Task: estimate the PBE0-D3(BJ) on r2SCAN+rVV10 geometries result for the reaction La-O + NH3 → La-NH2 + H-O of one molecule with one La-O bond in La2Si2O7 in the amorphous state (at one 2.43 Å bond picked as typical, with the attacked La bonded to 8 O, and the leaving O to 1 Si and 2 La at angles of 108° and 157° to the bond) (remark: a learned potential made the glass).
Answer: calculated Γ-point band gap of the cell before the molecule is introduced 6.59 eV, calculated zone-center band gap of the supercell with the intact molecule next to the reaction site 6.64 eV and calculated product-state energy gap of the cell at the Gamma point 6.50 eV

Task: estimate the r2SCAN+rVV10 result for the reaction Si-O + CH3OH → Si-OCH3 + H-O of one molecule with one Si-O bond in B/P co-doped amorphous silica (3 B and 2 P per 14 Si, Si28B6P4O75 supercell) (at one 1.66 Å bond picked for a low transition state, with the attacked Si bonded to 4 O, and the leaving O to 1 P and 1 Si at an angle of 123° to the bond) (remark: the glass is a bond-switching model; a higher saddle may lie on the way).
Answer: calculated E_LUMO − E_HOMO at Γ for the TS cell 5.55 eV

Task: estimate the PBE0-D3(BJ) on r2SCAN+rVV10 geometries result for the reaction Si-O + CH3OH → Si-OCH3 + H-O of one molecule with one Si-O bond in amorphous Si40O40N18C10H14 cell representing SiOCN with 11 at.% H (at one 1.6 Å bond picked as typical, with the attacked Si bonded to 3 O and 1 C, and the leaving O to 2 Si at an angle of 120° to the bond) (remark: the glass is a bond-switching model; the attacked bond doesn't fully break; a higher saddle may lie on the way).
Answer: calculated E_LUMO − E_HOMO at Γ for the TS cell 6.34 eV

Q: What does PBE0-D3(BJ) on r2SCAN+rVV10 geometries give for the reaction Se-Se + H2O → Se-OH + H-Se of one molecule with one Se-Se bond in As2Se3 in the amorphous state (at one 2.36 Å bond picked as typical, with the attacked Se bonded to 1 Se and 1 As, and the leaving Se to 1 Se and 1 As at an angle of 108° to the bond) (remark: a learned potential made the glass)?
A: The calculated Γ-point band gap of the cell before the molecule is introduced is 2.58 eV, the calculated zone-center band gap of the supercell with the intact molecule next to the reaction site is 2.59 eV and the calculated product-state energy gap of the cell at the Gamma point is 2.62 eV.

Q: What does PBE0-D3(BJ) on r2SCAN+rVV10 geometries give for the reaction Sn-O + H2O → Sn-OH + H-O of one molecule with one Sn-O bond in amorphous ZnSnO3 (at one 2.15 Å bond picked for a low transition state, with the attacked Sn bonded to 6 O, and the leaving O to 2 Sn and 1 Zn at angles of 102° and 103° to the bond) (remark: a learned potential made the glass; the attacked bond doesn't fully break)?
A: The calculated E_LUMO − E_HOMO at Γ for the TS cell is 3.28 eV and the calculated product-state energy gap of the cell at the Gamma point is 3.26 eV.

Task: estimate the r2SCAN+rVV10 result for the reaction Si-O + HBr → Si-Br + H-O of one molecule with one Si-O bond in MgSiO3 in the amorphous state (at one 1.73 Å bond picked as typical, with the attacked Si bonded to 4 O, and the leaving O to 2 Si and 1 Mg at angles of 120° and 132° to the bond) (remark: a learned potential made the glass; the molecule falls apart with no barrier).
Answer: calculated product-state energy gap of the cell at the Gamma point 4.29 eV

Q: What does PBE0-D3(BJ) on r2SCAN+rVV10 geometries give for the reaction Ge-Se + NH3 → Ge-NH2 + H-Se of one molecule with one Ge-Se bond in GeSe2 in the amorphous state (at one 2.35 Å bond picked as typical, with the attacked Ge bonded to 4 Se, and the leaving Se to 2 Ge at an angle of 107° to the bond) (remark: a learned potential made the glass; the highest of 2 saddles)?
A: The calculated E_LUMO − E_HOMO at Γ for the TS cell is 2.19 eV.

Q: What does PBE0-D3(BJ) on r2SCAN+rVV10 geometries give for the reaction Si-O + H2S → Si-SH + H-O of one molecule with one Si-O bond in organosilicate glass (SiCOH) with CH2 as a quarter of its bridges (modelled as Si32C16O48H32) (at one 1.62 Å bond picked for a low product, with the attacked Si bonded to 4 O, and the leaving O to 2 Si at an angle of 131° to the bond) (remark: the glass is a bond-switching model)?
A: The calculated Γ-point band gap of the cell before the molecule is introduced is 7.13 eV, the calculated zone-center band gap of the supercell with the intact molecule next to the reaction site is 6.75 eV, the calculated E_LUMO − E_HOMO at Γ for the TS cell is 5.98 eV and the calculated product-state energy gap of the cell at the Gamma point is 6.55 eV.

Task: estimate the PBE0-D3(BJ) on r2SCAN+rVV10 geometries result for the reaction Si-N + HCl → Si-Cl + H-N of one molecule with one Si-N bond in Hf2Si2O5N2 in the amorphous state (at one 1.7 Å bond picked as typical, with the attacked Si bonded to 2 O and 2 N, and the leaving N to 3 Si at angles of 122° and 123° to the bond) (remark: a learned potential made the glass; the molecule splits at another bond first).
Answer: calculated product-state energy gap of the cell at the Gamma point 4.95 eV